First-principles data

DFT (r2SCAN) run on monoclinic Fe₃MnCa₂C₄ [C2, monoclinic] (remark: doubtful: it includes the strain energy of another functional's geometry) finished: ΔH_mix relative to CaFe₂C₂ (Fddd) and CaMn₂C₂ (Fddd) = 7.856 meV per atom